Simulation summary

HoMnPS (No. 62) was studied in r²SCAN+rVV10, where its formation energy equals -1.50 eV per atom.

La$_2$ZnS$_4$ (No. 11) was studied in r²SCAN+rVV10, where its formation energy equals -2.06 eV per atom.

Within r2SCAN, Mo2FeAl8 (C2/m) is found to have a formation energy of -0.28 eV per atom.

Li$_2$MgAs$_2$ (No. 12) was studied in r²SCAN+rVV10, where its formation energy equals -0.66 eV per atom.

Experimentally, CuSe (hexagonal, P63/mmc) has a formation enthalpy of -40 kJ/mol. CuSe (copper(II) selenide) (No. 14) was studied in r²SCAN+rVV10, where its formation energy equals -0.09 eV per atom.

Within r2SCAN, MoCrB$_2$ (No. 109) is found to have a formation energy of -0.45 eV per atom.

V$_2$FeIr (No. 225) was studied in r2SCAN, where its formation energy equals -0.26 eV per atom.

Within r2SCAN, Ag2CdGeO4 (C2/c) is found to have a formation energy of -1.09 eV per atom.

Pt$_2$CrO$_7$ (No. 4) was studied in r²SCAN+rVV10, where its formation energy equals -0.96 eV per atom.

SrV$_3$Si$_2$ (No. 12) was studied in r2SCAN, where its formation energy equals -0.45 eV per atom.

Within r2SCAN, Ca$_2$AlVO$_6$ (No. 9) is found to have a formation energy of -3.12 eV per atom.

Sr$_2$YAlO$_5$ (No. 4) was studied in r2SCAN, where its formation energy equals -3.36 eV per atom.

PtGaTaTe$_5$ (No. 11) (no spin) was studied in r²SCAN+rVV10, where its formation energy equals -0.35 eV per atom.

Within HSE06, LiNbO3-type FeScO$_3$ is found to have a formation energy of -2.72 eV per atom.

Within r²SCAN+rVV10, AlNbMoO7 (P-3m1) is found to have a formation energy of -2.52 eV per atom.

Within r2SCAN, Zn$_2$Al$_2$O$_5$ (No. 115) is found to have a formation energy of -2.53 eV per atom.

Within r2SCAN, CuZn$_9$O$_{10}$ (No. 1) is found to have a formation energy of -1.51 eV per atom.

Within r²SCAN+rVV10, HfHO (No. 115) is found to have a formation energy of -2.15 eV per atom.

Within r2SCAN, Sc$_2$Ag$_3$Ge$_3$ (No. 59) is found to have a formation energy of -0.40 eV per atom.

Within r2SCAN, Be$_3$P$_2$ (beryllium phosphide) (No. 137) is found to have a formation energy of -0.33 eV per atom.

Within r²SCAN+U, LiMg(SO4)F (Imma) is found to have a formation energy of -2.46 eV per atom.

Within r2SCAN, Al$_{54}$Nb$_{13}$W$_{14}$O$_{81}$ (No. 150) is found to have a formation energy of -2.72 eV per atom.

SnGeO$_4$ (No. 13) was studied in r²SCAN+rVV10, where its formation energy equals -1.90 eV per atom.

Within r2SCAN, LiWSbO$_6$ (No. 60) is found to have a formation energy of -2.06 eV per atom.

Within r2SCAN, VWSi$_2$ (No. 51) is found to have a formation energy of -0.37 eV per atom.

SrTi$_3$O$_4$ (No. 40) was studied in r²SCAN+U, where its formation energy equals -2.72 eV per atom.

Within r²SCAN+rVV10, Cs$_2$Ni$_3$Te$_4$ (No. 72) is found to have a formation energy of -0.51 eV per atom.

Within r2SCAN, Zr$_2$SiN$_4$ (No. 62) is found to have a formation energy of -1.60 eV per atom.

Within r²SCAN+rVV10, V$_2$MoSe$_6$ (No. 12) is found to have a formation energy of -0.74 eV per atom.

Within r2SCAN, Sc$_2$Br$_3$ (No. 12) is found to have a formation energy of -1.63 eV per atom.

Sr$_2$Co$_2$ScN$_3$ (No. 63) was studied in r2SCAN, where its formation energy equals -0.82 eV per atom.

W$_7$Sb$_8$ (No. 53) (no spin) was studied in r²SCAN+rVV10, where its formation energy equals 0.11 eV per atom.